DFT results

Task: estimate the DFT-PBEsol result for Nb_V in strontium pyrovanadate (space group C2/m, No. 12) (sublattice concentration 1/6) (remark: doubtful: two programs disagree under PBEsol).
Answer: ΔE_sub -0.42 eV

Task: estimate the DFT (r2SCAN) result for Pd_Au (8-fold site) in Ca2Au3Zn4Sn (space group C222, No. 21) (sublattice concentration 1/9).
Answer: ΔE_sub -0.41 eV

Q: What does PET-OMat-S (machine-learned potential) give for Mo substituting for Hf in HfTa2N (space group P4/nmm) (1 in 8)?
A: The ΔE_sub is 2.47 eV.

Q: What does hybrid DFT (HSE06) give for Ge_Si in Y2PtSi3 (space group P6/mmm, No. 191) (sublattice concentration 1/12) (remark: doubtful: it includes the strain energy of another functional's geometry)?
A: The ΔE_sub is 0.27 eV.

Q: What does TM give for I_Te in indium monotelluride-I (sublattice concentration 1/16) (remark: doubtful: it includes the strain energy of another functional's geometry)?
A: The ΔE_sub is 0.26 eV.

Task: estimate the DFT (r2SCAN) result for Te_Se (next to 3 W) in TaWS2Se2 (space group R3m, No. 160) (sublattice concentration 1/8) (remark: doubtful: it includes the strain energy of another functional's geometry).
Answer: ΔE_sub 0.81 eV

Task: estimate the DFT (LDA) result for Cd_In in Mg7In2Ga2 (space group C2/m, No. 12) (sublattice concentration 1/6) (remark: doubtful: it includes the strain energy of another functional's geometry).
Answer: ΔE_sub 0.03 eV

Q: What does DFT-PBEsol give for Sc_U in cubic Laves phase uranium dialuminide (sublattice concentration 1/8)?
A: The ΔE_sub is -0.95 eV.

Q: What does PET-OMat-S (machine-learned potential) give for Sc_Pt (4-fold site) in diplatinum silicide (space group P31m, No. 157) (sublattice concentration 1/18)?
A: The ΔE_sub is -0.18 eV.

Task: estimate the hybrid DFT (HSE06) result for Ga_Pd in Cs2PdTe2 (space group Pbam, No. 55) (sublattice concentration 1/8).
Answer: ΔE_sub 1.85 eV

Task: estimate the hybrid DFT (HSE06) result for P_Sb (site 2 of 4) in In4AlAsSb4 (space group Imm2, No. 44) (sublattice concentration 1/12).
Answer: ΔE_sub -0.13 eV

Task: estimate the DFT (r2SCAN) result for P_Te (site 2 of 3) in PtPd3Te8 (space group C2/m, No. 12) (sublattice concentration 1/24).
Answer: ΔE_sub 0.69 eV

Task: estimate the BEEF-vdW result for Cr_V in Nb7V (space group I4/mmm, No. 139) (sublattice concentration 1/4).
Answer: ΔE_sub 0.18 eV

Task: estimate the DFT-PBEsol result for Au_Ni (6-fold site) in PuNi5 (space group P6/mmm, No. 191) (sublattice concentration 1/30).
Answer: ΔE_sub 0.41 eV

Q: What does PET-OMat-S (machine-learned potential) give for Mo_Fe (next to 12 Ni) in MnFe3Ni8 (space group F222, No. 22) (sublattice concentration 1/9)?
A: The ΔE_sub is 0.16 eV.

Q: What does hybrid DFT (HSE06) give for Mg_Zn in CaZn2GaAl (space group I-4m2, No. 119) (sublattice concentration 1/10)?
A: The ΔE_sub is 0.75 eV.

Task: estimate the vdW-DF-cx result for Ti substituting for Al in B2 IrAl (space group Pm-3m) (1 in 16).
Answer: ΔE_sub 0.13 eV

Task: estimate the vdW-DF2 result for Al substituting for Mg (6-fold site) in Mg3Nb6O11 (space group P-3m1) (1 in 6).
Answer: ΔE_sub 0.74 eV

Task: estimate the DFT (r2SCAN) result for Sb_Bi (site 2 of 2) in CaBi2HfO6 (space group R3, No. 146) (sublattice concentration 1/6).
Answer: ΔE_sub 0.03 eV

Q: What does TM give for Te_S (site 2 of 3) in monoclinic gallium(III) sulfide (sublattice concentration 1/18) (remark: doubtful: it includes the strain energy of another functional's geometry)?
A: The ΔE_sub is 1.13 eV.

Task: estimate the DFT (r2SCAN) result for Sb_Te (next to 3 Pb and 3 Sn) in Pb3SnTe4 (space group R-3m, No. 166) (sublattice concentration 1/16).
Answer: ΔE_sub 1.16 eV

Q: What does DFT (r2SCAN) give for Fe_Ti in NiAs-type titanium monoselenide (space group P63/mmc, No. 194) (sublattice concentration 1/18) (remark: doubtful: the cells may be in different spin or electronic states, so their differences needn't come from the stated change)?
A: The ΔE_sub is 1.13 eV.

Q: What does r2SCAN+SOC give for Ca_Ta in TaPd (space group P4/nmm, No. 129) (sublattice concentration 1/16)?
A: The ΔE_sub is 1.20 eV.

Task: estimate the rVV10 result for Bi_Te in InGaSTe (space group P-6m2, No. 187) (sublattice concentration 1/8).
Answer: ΔE_sub 0.93 eV